First-principles data

We ran DFT (r2SCAN) on Li4CdGe2S7 (Cc) and found that its mean Bader charge on lithium atoms is 0.89 e, its mean Bader charge on cadmium atoms is 0.96 e, its mean Bader charge on germanium atoms is 1.46 e and its mean Bader charge on sulfur atoms is -1.06 e.

We ran r²SCAN+rVV10 on Dy2 La1 Rb3 Te6 (C2/m, no. 12) and found that its tellurium 5s occupation number per atom is 1.7, its tellurium 5s band centre (filled states only, valence band top at zero) is -9.88 eV, its tellurium 5p occupation number per atom is 4.8 and its tellurium 5p band centre (filled states only, valence band top at zero) is -1.51 eV.

We ran r²SCAN+rVV10 shifted to the HSE06 gap on Fr4BeBi2 (R-3m) and found that its refractive index n (λ → ∞) is 2.49, its electronic contribution to the dielectric constant is 6.21, its RI at 589 nm is 3.24, its Δn (long-wavelength limit) is 0.252, its birefringence at 589 nm is 0.888 and its direct optical absorption onset E_onset at 1 μm⁻¹ is 1.65 eV.

We ran r²SCAN+U on Br6 In1 Li1 Np1 (P-31c, no. 163) and found that its average Bader volume of Li is 4.0 Å^3, its average Bader volume of In is 32.1 Å^3, its average Bader volume of Np is 19.7 Å^3 and its average Bader volume of Br is 41.4 Å^3.

We ran DFT (r2SCAN) on Lu6FeSb2 (P-62m) and found that its N_5d(E_F) of Lu in states/(eV·Lu atom) is 0.66, its N_4f(E_F) of Lu in states/(eV·Lu atom) is 0.002, its N_3d(E_F) of Fe in states/(eV·Fe atom) is 0.27, its N_5s(E_F) of Sb in states/(eV·Sb atom) is 0.011 and its N_5p(E_F) of Sb in states/(eV·Sb atom) is 0.10.

When As1 Be1 Cu1 O4 (I-4, no. 82) is calculated with DFT (r2SCAN), the zz component of the O electric-field-gradient tensor in its principal axis system is 12.9 ×10²¹ V/m², the electric field gradient asymmetry η at the oxygen nucleus is 0.41, the unsigned quadrupole coupling constant (QCC) of O is 8.00 MHz and the highest O NQR frequency is 2.33 MHz.

We ran DFT (r2SCAN) on HfRhPdPt (Pmmm) and found that its average Bader volume of Hf is 11.8 Å^3, its average Bader volume of Rh is 16.2 Å^3, its average Bader volume of Pd is 15.7 Å^3 and its average Bader volume of Pt is 18.6 Å^3.

We ran r²SCAN+rVV10 on Ba6P2SBr2 (C2/m) and found that its calculated bandgap is 0.0 eV.

We ran DFT (r2SCAN) on Pt6 Sb1 V1 (P4/mmm, no. 123) and found that its imaginary part of the interband dielectric function at 3 eV is 22 and its imaginary part of the interband dielectric function at 5 eV is 7.5.

We ran r²SCAN+rVV10 on Br1 F2 Tl1 (C2/m, no. 12) and found that its effective hole mass for density of states calculations is 5.3 m₀, its N_v at 300 K is 3.1e+20 cm^-3 and its energy separation ΔE to the next valence band is 0.00 eV.

We ran DFT (r2SCAN) on B4 Co1 U1 (Pbam, no. 55) and found that its N(E_F) is 0.36 per eV per atom.

We ran hybrid DFT (HSE06) on Ag5 Cs1 F8 (C2/m, no. 12) and found that its calculated bandgap E_g for a single spin orientation is 3.43 eV.

We ran r²SCAN+rVV10 shifted to the HSE06 gap on F5 Pt1 (C2/c, no. 15) and found that its calculated onset energy in excess of the band gap E_g is 0.11 eV, its direct optical absorption onset E_onset at 10 μm⁻¹ is 2.28 eV, its direct absorption coefficient at 589 nm is 0.94 per μm and its limiting efficiency of a 0.5-micrometre-thick solar cell based on the direct absorption spectrum is 19.6 %.

We ran hybrid DFT (HSE06) on In3 O7 P1 (R3m, no. 160) and found that its calculated bandgap is 3.8 eV.

When Bi1 Cs3 F6 (P2_1/c, no. 14) is calculated with DFT (r2SCAN), the formation energy is -2.8 eV atom⁻¹.

We ran r²SCAN+rVV10 on C16H14CuN8 (P2_1/c, no. 14) and found that its hydrogen 1s occupation number per atom is 0.7 and its hydrogen 1s band centre (filled states only, valence band top at zero) is -5.83 eV.